DFT results

r2SCAN ΔSCF on r2SCAN+rVV10 geometries predicts that a surface N atom (bonded to 2 H and Si, and to Ga of the adsorbate; donating an H bond to N; level with the adsorbate-free surface's top heavy atom) beside the adsorbed product of the step N-GaMe2* + NH3 → N-GaMe(NH2)* + CH4 (earlier: GaMe3 binds at N-H and loses Me as CH4) on β-Si3N4(0001) surface with 6.0 NH2 and 6.0 NH groups per nm² (at a coverage of 0.67/nm²) (remark: its lab check passed, but had no case like this; the product may have lower forms) has a N 1s core-level binding energy (CLBE, from the surface's pre-adsorption vacuum level, aligned to one measured peak) of 403.05 eV, a N 1s core-level shift with respect to the substrate line of 2.63 eV, a N 1s core-level shift excluding final-state screening, relative to the same line of the substrate of 1.93 eV and a final-state (screening) contribution to the N 1s binding energy shift from the substrate line of 0.70 eV. r2SCAN ΔSCF on r2SCAN+rVV10 geometries gives an N atom (in C2H6N; bonded to 2 C, and to Si of the surface) of reacted Ta(NMe2)5 (split into C8H24N4Ta (on O) and C2H6N (on Si)) on dried amorphous SiO2, with strained, exposed Si and 1.4 free OH per nm² (coverage 0.69 per nm²) (remark: its lab check passed, but had no case like this; one small patch, and a learned potential made the glass; the surface is metastable, as it has a lower form; other products may be lower) a N 1s core-level binding energy (CLBE, from the surface's pre-adsorption vacuum level, aligned to one measured peak) of 404.49 eV. HSE06 ΔSCF on r2SCAN+rVV10 geometries predicts that an N atom (in C8H25HfN4; bonded to 2 C and Hf, and to Hf of the surface) of reacted Hf(NMe2)4 (turned into C8H25HfN4 (with H from the slab, on Hf and O)) on a-HfO2 (6.7 OH/nm²) (at a coverage of 0.84/nm²) (remark: its lab check passed, but had no case like this; one small patch, and a learned potential made the glass; other products may be lower) has a N 1s core-level binding energy (CLBE, from the surface's pre-adsorption vacuum level, aligned to one measured peak) of 402.55 eV.